[r2SCAN meta-GGA] w-AlN, S–N complex (S_N–N_i), charge 0, Cs symmetry, atom: the defect's N, with 1 S and 3 Al as neighbours: Einstein frequency along the stiffest axis (all other atoms fixed) = 819 cm^-1, Einstein-oscillator wavenumber ν̃_E for one atom vibrating along its second-stiffest axis in an otherwise rigid lattice = 787 cm^-1, Einstein wavenumber along the softest principal axis (all other atoms fixed) = 439 cm^-1